First-principles data

In$_{3}$Au$_{3}$Pd$_{4}$Ni$_{2}$ [P3m1], in the unit cell of Ni$_{2}$Pd$_{4}$Cu$_{3}$In$_{3}$ by r2SCAN => mean distance to the nearest neighbour 2.592 Å, mean distance from the Au site to its first shell of neighbours 2.821 Å